First-principles data

Formula, Space group, Case, Theory, Remark, Result, experiment
OF2, "Aea2, orthorhombic", -, rev-vdW-DF2, -, formation energy -0.04 eV per atom, -
calcium copper oxide (Ca3Cu2O5), "Immm, orthorhombic", -, r2SCAN+U, -, density 4.48 g/cm³; energy above competing phases 6 meV/atom, -
La-Ru-Be compound LaRu2Be6, "Cmmm, orthorhombic", -, DFT-PBEsol, -, computed band gap 0.00 eV, -
MgAlPS, "R3m, rhombohedral", -, DD-RSH-CAM, -, computed band gap 3.45 eV, -
sodium gold gallium sulfide (NaAu3Ga4S8), "P1, triclinic", -, r2SCANh, -, computed band gap 2.57 eV, -
sodium uranium fluoride (Na2UF6), "P-3, trigonal", -, r2SCAN+U, -, density 5.75 g/cm³; energy above competing phases -26 meV/atom, "Na2UF6 (α, cubic fluorite, Fm-3m): density = 5.08 g/cm³ (X-ray diffraction)"
Ti-Pt-Pb compound Ti6PtPb, "Pmna, orthorhombic", -, DFT-r2SCAN, the magnetic order is undecided, largest atomic moment 0.39 μB; magnetisation 0.00 T; size of the spin polarisation at Fermi level 0.00 %; lead of parallel spins over the best other order -3.8 meV per magnetic atom, -
Sr2CoO2I2, "I4/mmm, tetragonal", temperature: 300, Boltzmann equation in r2SCAN+U+rVV10, without scattering by spins, mean lattice thermal conductivity at 300 K by the Boltzmann equation in r2SCAN+U 2.82 W/(m K); lattice thermal conductivity in its worst direction at 300 K by the Boltzmann equation in r2SCAN+U 0.66 W/(m K); ratio of the lattice thermal conductivity in r2SCAN+U with dispersion forces at 300 K in the best direction to that in the worst 5.9, -